First-principles data

## trigonal KBaTa₂S₆ (P3̄m1)
r²SCAN results
formation energy: -1.55 eV per atom

## triclinic LuU₂O₆ (P1̄)
r²SCAN results
formation energy: -3.73 eV per atom